a-InZnO (In:Zn = 2:1), O atom (bonded to 3 In; 3.57 Å from the defect) at an O vacancy holding two H (charge +2; as one H on metal and a hydroxyl; the missing O was bonded to 3 In and 1 Zn; nearest metals In at 2.1 Å, In at 2.1 Å, In at 2.6 Å, Zn at 2.9 Å and In at 3.2 Å); HSE06 on r2SCAN geometries (remark: such values missed their lab check; a learned potential made the glass); quadrupole coupling C_Q of ¹⁷O 4.48 MHz
W-decorated Σ9 (221)[1-10] symmetric tilt grain boundary in fcc Ir, substitutional solute on the Ir site, 2.25 atoms nm⁻²; DFT (r2SCAN); shortest W-Ir distance 2.64 Å; Bader charge of the W solute 1.39 e; expansion normal to the boundary, relative to the clean one 0.01 Å
interstitial H in amorphous In-Ti oxide (In:Ti = 5:1), 155-atom sample no. 6, Fermi level at the conduction band minimum, against ½H2; DD-PBE0 (remark: a learned potential made the glass; not checked against measurements; includes a lasting rearrangement of the glass); formation energy at the most stable site (charge -1, as a hydroxyl beside two trapped electrons) -0.45 eV
Al substituting for the Si atom at a dangling-bond site (three C back bonds) near the interface between SiO2 and the polar faces of 4H-SiC, 4H-SiC(0001) Si-face/SiO2, interface no. 1, 0.8 Å on the semiconductor side; hybrid DFT (HSE06) (remark: one site in one model; shallow levels aren't counted); stable charge across the gap of 4H-SiC 0.00 e
HCOOH* dissociating to HCOO* + H* on Rh(111) at 2.5 Me-amd/nm², 1.57 nm² cell, Me-amd: N,N'-dimethylacetamidinate; optB88-vdW//rev-vdW-DF2 (remark: not checked against measurements); reaction energy (each species adsorbed separately) -0.54 eV
bare (010) surface of β-Ga2O3, band of the antisymmetric C-H stretch of CH3 bonded to Si (4 modes per cell) at the reacting site after the step SiMe3(NMe2) → SiMe3* + NMe2*, supercell cross-section 1.4 nm²; rev-vdW-DF2 (remark: such values missed their lab check in r2SCAN+rVV10; the product may have lower forms); harmonic wavenumber (intensity-weighted mean) 2999 cm-1
Mo/o-Hf0.5Zr0.5O2/Mo stack in short circuit ((001)-oriented Pca2_1 film, (110)-oriented metal), 8 cation planes thick, ordered alloy, bcc Mo strained to fit the film, abrupt single-domain model, polarization counted from cubic fluorite, with Al in place of the metal of the electrode's first plane at its top interface, polarized away from the top interface, planes counted from the interface that the polarization points away from; r2SCAN+rVV10 (remark: not checked against measurements; an electrode reconstructed); mean cation Bader charge in cation plane 7 2.66 e; mean cation Bader charge in cation plane 8 2.26 e
regular Si-Si bond with added H and F near the interface of SiO2 on Si(001) (model 3), at a depth of 1.6 Å in the Si from interface 1; DFT (r2SCAN) (remark: one site in one model; its depth differs with its charge; not checked against measurements); binding energy (positive if bound) relative to a free H atom and a free F atom (charge 0 before and after) 7.04 eV; binding energy (positive if bound) relative to a free H atom and a free F atom (Fermi level at the VBM of Si) 7.04 eV; binding energy (positive if bound) relative to a free H atom and a free F atom (Fermi level at mid-gap of Si) 7.04 eV; binding energy (positive if bound) relative to a free H atom and a free F atom (Fermi level at the CBM of Si) 7.04 eV
hydroxylated (-111) surface of monoclinic HfO2 (2.3 terminal OH/nm², 2.3 bridging OH/nm², 2.3 H2O/nm²), C atom (bonded to 3 H and C; one of 4 alike) of intact adsorbed Hf(NEtMe)4, coverage = 0.76/nm2; PBEsol ΔSCF on r2SCAN+rVV10 geometries (remark: not checked against measurements; at best metastable, as a reacted form is lower; a bond of the surface opens); core-level C 1s binding-energy shift (relative to C bonded to 3 H and C in gaseous Hf(NEtMe)4) -0.50 eV
a-GaZnO (Ga:Zn = 5:1), Ga atom (bonded to 4 O; to 5 O without the defect; 1.93 Å from the defect) at an O vacancy (charge +2; the missing O was bonded to 3 Ga; nearest metals Ga at 1.8 Å, Ga at 1.9 Å, Ga at 2.6 Å, Ga at 3.2 Å and Ga at 3.3 Å); LAK on r2SCAN geometries (remark: such values missed their lab check; a learned potential made the glass; includes a lasting rearrangement of the glass); quadrupole coupling C_Q of ⁷¹Ga 17.4 MHz
sapphire (aluminum oxide), nitrogen–zinc complex (N_O–Zn_Al), charge 0, spin 1, about C1 symmetry, nucleus: O with 4 Al at 1.86 to 1.99 Å, 2.61 Å from the atom with the most spin; hybrid DFT (HSE06); isotropic ¹⁷O hyperfine coupling a -5.82 MHz; axial ¹⁷O hyperfine coupling b (A∥ = a + 2b) -4.41 MHz; quadrupole coupling eQVzz/h of ¹⁷O 2.03 MHz; field-gradient asymmetry η 0.41; net spin on the atom (in its Voronoi cell) 0.046 electrons; net s spin on the atom (in its PAW sphere) 0.002 electrons
aqueous cleavage of the Si-N bond of SiCl(OH)2-NHSiH3 (a cluster model of nitride with leftover Cl) by two HF, reactants plus 3 explicit H2O, preformed etchant complex conc. 1 M, associative mechanism; ωB97M-V/C-PCM//B3LYP-D4 (remark: this method missed its lab check; the change with temperature is unreliable; ωB97M-V's Si-N barriers are far below those from measured etch rates); log10 of the Eyring rate per bond in s⁻¹ (80 °C, 1 mol/L of preassociated etchant) 2.6
rhombohedral YOF (R-3m), interstitial Cr; DFT (r2SCAN) (remark: may be far off, from a poor partition); Bader charge of the Cr atom (defect charge -1) 0.72 e
(101) surface of α-cristobalite SiO2 with 4.9 Q³ silanols per nm², reaction Ga-O-H* + Sn(NMe2)4 → Ga-O-Sn(NMe2)3* + HNMe2 (next cycle's ligand exchange; following O-H* + GaMe3 → O-GaMe2* + CH4 and then O-GaMe2* + H2O → O-GaMe(OH)* + CH4 and then O-GaMe(OH)* + H2O → O-Ga(OH)2* + CH4; the grafted Ga is bonded to one O and one OH of the surface), slab area 1.63 nm² per cell; RPBE//r2SCAN+rVV10 (remark: not checked against measurements; includes a rearrangement of the surface; the starting surface has a lower form); adsorption energy before reaction (negative if bound) -0.31 eV
zincblende gallium(III) arsenide, tin–hydrogen complex (Sn_Ga–H_i), charge +1, spin 1/2, about C3v symmetry, nucleus: Ga with 4 As at 2.44 to 2.48 Å and 1 H at 2.74 Å, 4.1 Å from the atom with the most spin, mean of 3 alike; hybrid DFT (HSE06) (remark: this charge is never the stable one; the isotropic part lacks core polarization); isotropic ⁶⁹Ga hyperfine coupling a 67.0 MHz; axial ⁶⁹Ga hyperfine coupling b (A∥ = a + 2b) 3.18 MHz
Ge-H cleavage, GeH2(GeH3)-H cluster for Ge, HF2⁻ with NH4⁺, aqueous, microsolvated by 3 additional H2O, c(preassociated etchant) = 1 mol/L, direct path without an adduct; B3LYP-D4/C-PCM (remark: this method missed its lab check; ωB97M-V's barriers for Ge and SiGe are far above those from measured etch rates); Gibbs energy rise at 25 °C (between the two points that set ωB97M-V's barrier) 131.3 kJ/mol